{"compound": "Hf2NbSn", "space_group": "P4/mmm", "method": "HSE06", "remark": "without LO-TO splitting", "highest zone-center phonon frequency [cm⁻¹]": 194}
{"compound": "AlZr3CN", "space_group": "No. 164", "method": "PBEsol", "resistivity at 300 K [μΩ cm]": 70.2}
{"compound": "ZrLuYP3", "space_group": "No. 63", "method": "PBEsol", "remark": "doubtful: it relaxed to a cell whose proportions differ from the given one's by over 8%", "formation energy [eV per atom]": -1.57}
{"compound": "CdAg2GeSe2Te2", "space_group": "No. 5", "method": "r2SCAN", "lattice constant a [Å]": 13.77, "lattice constant b [Å]": 6.133, "lattice constant c [Å]": 6.107, "density [g/cm³]": 5.794, "mean distance to the nearest neighbour [Å]": 2.549, "β of the conventional cell [°]": 115.2}
{"compound": "WSnSSe3", "space_group": "No. 156", "system": "using the TiWSSe3 cell parameters", "method": "r2SCAN+rVV10", "lowest optical phonon at the zone centre (negative if imaginary) [cm⁻¹]": 26.78}
{"compound": "AlGa3In2P6", "space_group": "No. 25", "method": "HISS", "calculated smallest direct gap [eV]": 2.403}
{"compound": "In8AuNi3", "space_group": "No. 221", "method": "PET-OMAD-S (machine-learned potential)", "volume [Å³ per atom]": 20.2}
{"compound": "RbAgSc2S4", "space_group": "P-6m2", "method": "WC", "formation energy [eV per atom]": -1.50}
{"compound": "MgCaY2Cs2Se6", "space_group": "No. 38", "method": "PBEsol", "lowest optical phonon at the zone centre (negative if imaginary) [cm⁻¹]": 21.67, "mean electronic relative permittivity": 5.150, "long-wavelength refractive index (mean over directions)": 2.269}
{"compound": "AlGa2NP2", "space_group": "No. 119", "system": "+3% [001] uniaxial strain", "method": "revPBE0", "calculated band gap [eV]": 2.01}
{"compound": "Sn5Ge4Si", "space_group": "No. 82", "method": "GAM", "density of states within about 0.4 eV of the Fermi level [states/eV per atom]": 0.061, "energy of mixing from Ge9Si and Sn9Si in the I-4 structure [meV/atom]": 30.26}
{"compound": "BeRbSb", "space_group": "No. 187", "method": "PET-OMAD-S (machine-learned potential)", "lowest optical phonon at the zone centre (negative if imaginary) [cm⁻¹]": 70.94, "mean lattice thermal conductivity at 300 K [W/(m K)]": 3.981, "lattice thermal conductivity across the c axis at 300 K [W/(m K)]": 5.366, "lattice thermal conductivity along the c axis at 300 K [W/(m K)]": 1.212, "mean lattice thermal conductivity at 300 K with a single isotope of each element [W/(m K)]": 4.008}